DFT results

crystal  space group  case  theory  result
GaNbY  P4/nmm  -  DFT (r2SCAN)  electric field gradient Vzz at Y -2.70 ×10²¹ V/m²; Y quadrupolar asymmetry parameter ηQ 0.00; electric field gradient Vzz at Nb -2.77 ×10²¹ V/m²; Nb quadrupolar asymmetry parameter ηQ 0.00; modulus of the niobium nuclear quadrupole coupling e²Qq/h 21.4 MHz; highest nuclear quadrupole resonance frequency of niobium 3.57 MHz
K3PO4  Pnma  -  DFT (r2SCAN)  elastic modulus c11 66.8 GPa; elastic modulus c12 28.9 GPa; elastic modulus c13 36.2 GPa; elastic modulus c22 65.4 GPa; elastic modulus c23 28.6 GPa; elastic modulus c33 65.0 GPa
PdV2Ti2  I4/mmm  -  DFT (r2SCAN)  number of electrons in occupied 3d states per Ti atom 2.9; mean energy of the filled titanium 3d states measured from the Fermi level -1.61 eV; number of electrons in occupied 3d states per V atom 4.0; mean energy of the filled vanadium 3d states measured from the Fermi level -1.27 eV; number of electrons in occupied 4d states per Pd atom 9.2; mean energy of the filled palladium 4d states measured from the Fermi level -4.12 eV
NiNa2O2  Cmc21  -  r2SCAN+U  hole effective mass along a 1.4 m_e; b-axis hole mass mh,b 12 m_e; hole effective mass along c 28 m_e
Zr2CaBaO6  Cmmm  -  DFT (r2SCAN)  electron effective mass for density of states calculations 0.76 m_e; effective density of states at the conduction band edge at room temperature 1.7e+19 cm^-3; energy distance from the lowest conduction band to the next 0.00 eV; effective mass (holes) 1.7 m_e; density-of-states mass md* for holes 2.1 m_e; Nv at room temperature 7.7e+19 cm^-3
VCr2MnO8  Cmmm  -  r2SCAN+U  partial DOS of Mn 3d states at EF per eV and Mn atom 0.043; partial DOS of Cr 3d states at EF per eV and Cr atom 0.46; partial DOS of V 3d states at EF per eV and V atom 0.082; partial DOS of O 2p states at EF per eV and O atom 0.13
ZnAuRhTa  P4mm  -  DFT (r2SCAN)  absorptive part of the interband relative permittivity at 3 eV 11; absorptive part of the interband relative permittivity at 5 eV 9.8
PtNi4Mn  Cmmm  -  DFT (r2SCAN)  C_abs/V of a small sphere in water (400–700 nm) 14 μm²/μm³; C_abs/V of a small sphere in water (700–1350 nm) 4.0 μm²/μm³
SnMnCu2Se3S  Cm  119Sn Mössbauer effect  DFT (r2SCAN)  Sn Mössbauer isomer shift with respect to CaSnO3 or SnO2 1.85 mm/s; tin quadrupole splitting Δ -0.15 mm/s; electric field gradient Vzz at Sn 1.83 ×10²¹ V/m²; Sn quadrupolar asymmetry parameter ηQ 0.18
Ga2FeTeO8  Cmmm  -  r2SCAN+U  resistivity × MFP, worst axis 219 ×10⁻¹⁶ Ω m²
ScIn2CrS6  R3  -  r2SCAN shifted to the HSE06 gap  long-wavelength refractive index 2.81; electronic part of the relative permittivity (εel) 7.91; n at 589 nm 3.16; static electronic birefringence 0.010; double refraction for 589 nm light 0.030; energy at which direct absorption first reaches 1 per micrometre 2.48 eV
AuRh5Ti2  Pbam  -  DFT (r2SCAN)  electric field gradient Vzz at Ti -0.15 ×10²¹ V/m²; Ti quadrupolar asymmetry parameter ηQ 0.19; modulus of the titanium nuclear quadrupole coupling e²Qq/h 0.906 MHz; highest nuclear quadrupole resonance frequency of titanium 0.193 MHz
Ag2BaAs2  I4/mmm  -  DFT (r2SCAN)  ρ_calc 7.09 g cm⁻³
MoGd3O7  Pnma  -  r2SCAN+U  average electron effective mass 2.90 m_e
SnGe3Se4  Pmn21  -  r2SCAN+rVV10  ΔEf -0.2 eV atom⁻¹
PtCuLa2O6  P21/c  -  r2SCAN+U  number of electrons in occupied 5d states per La atom 1.1; normalized first moment of the occupied La 5d projected density of states about the VBM -3.43 eV; number of electrons in occupied 4f states per La atom 0.2; normalized first moment of the occupied La 4f projected density of states about the VBM -2.34 eV; number of electrons in occupied 3d states per Cu atom 9.2; normalized first moment of the occupied Cu 3d projected density of states about the VBM -3.97 eV